According to DFT (PBEsol), fluorite-type PtSn$_{2}$ has a density of states within about 0.2 eV of the Fermi level of 0.347 states/eV per atom.
At the r2SCAN meta-GGA level, monoclinic HfTi$_{2}$SiO$_{8}$ (Pm) shows a formation energy of -3.3 eV per atom.
According to DFT (PBE), tetragonal Fe$_{4}$PtNi$_{3}$ (P4/mmm) has a net magnetic moment of 1.6 μB per atom.
According to DFT (PBE), orthorhombic TeMoO$_{6}$ (Cmmm) has a mean electron effective mass of 0.39 electron masses.
At the DFT (PBEsol) level, tetragonal Li$_{5}$AgO$_{2}$S (P4/mmm) shows a theoretical smallest direct gap of 2.556 eV.
At the HSE03 level, rhombohedral In$_{2}$GaAlO$_{6}$ (R3) (+1.5% (10$\bar{1}$0) biaxial strain) shows a theoretical smallest direct gap of 3.560 eV.
According to PET-OMAD-S+D3(BJ) (machine-learned potential), monoclinic Sb$_{2}$SeTe$_{2}$ (C2/m) has a lowest optical phonon at the zone centre (negative if imaginary) of 32.19 cm⁻¹.
At the r2SCAN+rVV10 level, BaMoP2O8 (C2/m) shows a net magnetic moment of 0.2 μB per atom.
According to DFT (PBEsol), a freestanding sheet of WMoS$_{4}$ has a lattice constant a of 3.144 Å, a lattice constant b of 5.445 Å, a mean distance to the nearest neighbour of 2.394 Å, a height between the outermost atoms of 3.127 Å, a shortest distance from S to its first shell of neighbours of 2.392 Å and a longest distance from S to its first shell of neighbours of 2.399 Å.
According to MACE-MPA-0 (machine-learned potential), L10 NiFe (P4/mmm) (at 6 GPa) has a lowest optical phonon at the zone centre (negative if imaginary) of 179.2 cm⁻¹.
According to HSE06 hybrid DFT, tetragonal VMoN$_{2}$ (P4/mmm) (in the unit cell of HfMoN$_{2}$) (remark: doubtful) has a theoretical band gap of 0.0 eV.
According to DFT-LDA, hexagonal VHI (P6$_{3}$/mmc) (2 GPa) has a net magnetic moment of 1.0 μB per atom.